Calculated properties

crystal & case & method & remark & result \\
\hline
a Ga vacancy with added 2 H near the interface of amorphous HfO2 on amorphous InGa3Zn2O8 & 3.0 Å into the amorphous InGa3Zn2O8 from interface 1 & DFT (r2SCAN) & one site in one model; the glass itself may hold the carrier; the passivant doesn't stay bonded at the defect; includes a wider rearrangement of the stack; an unsure charge correction; the same calculation in HSE06 missed its lab check & thermodynamic transition level ε(+2/-1) relative to the valence band maximum of amorphous InGa3Zn2O8 0.94 eV \\
interstitial H near the interface of amorphous Al2O3 on amorphous InGa3Zn2O8 & 2.4 Å into the amorphous Al2O3 from interface 2, bonded to 1 O at charge +1, bonded to 2 Al at charge -1 & DFT (r2SCAN) & one site in one model; a metastable level in HSE06; the same calculation in HSE06 missed its lab check & thermodynamic transition level ε(0/-1) relative to the valence band maximum of amorphous InGa3Zn2O8 1.55 eV \\